First-principles data

Crystal  Symmetry  System  Functional  Calculated minimum direct band gap [eV]  experimental value
tetragonal ordered Ge0.5Si0.5C  No. 115  -  GW (G0W0 from PBE)  2.579  -
zinc-blende AlP  F-43m  +2.4% biaxial strain in the (001) plane  HSE06@PBE  3.795  unstrained AlP (F-43m): smallest direct gap = 3.62 eV
hawleyite (cadmium(II) sulfide)  -  +0.75% (110) biaxial strain  HSE06@PBE  1.981  unstrained CdS (sphalerite, F-43m): band gap = 2.42 eV (298 K)
2H-tin(IV) sulfide  No. 164  at 1.5 GPa  PBE+D3  1.148  SnS2 (CdI2 type (C6), P-3m1) at ambient pressure: smallest direct gap = 2.88 eV (direct transition, optical absorption)